When GaAl3As3Bi (R3m) is calculated with DFT (r2SCAN), the minimum optical phonon frequency ω_min at the Γ point (imaginary modes negative) is 68.48 cm^-1, the average lattice thermal conductivity at 300 K is 25.71 W/(m K), the κ_lat ⊥ c at 300 K is 25.05 W/(m K), the κ_ph ∥ c at 300 K is 27.03 W/(m K) and the mean κ_lat of the monoisotopic crystal at T = 300 K is 25.86 W/(m K).
We ran hybrid DFT (HSE06) on YScGe2O7 (C2) (-0.8% biaxial strain in the (001) plane) and found that its mean atomic volume is 13.0 Å3/atom.